Q: What does r2SCAN give for the (110) orthorhombic YMg2In3 surface (Pmmm, #47)?
A: The surface energy per unit area is 0.63 J/m^2.

Q: What does r2SCAN give for orthorhombic Ba4PtZn3 (Pmm2, #25)?
A: The bulk modulus is 22 GPa.

Q: What does r2SCAN+rVV10 give for the (10-12) hexagonal BaZnPb surface (P6_3/mmc, #194)?
A: The work function Φ is 3.42 eV.

Q: What does Meep, on r2SCAN give for L12 Cu3Al (Pm-3m, #221)?
A: The wire grid polarizer contrast ratio at 248 nm is 23.3 dB and the wire grid polarizer transmission (248 nm) is 44 %.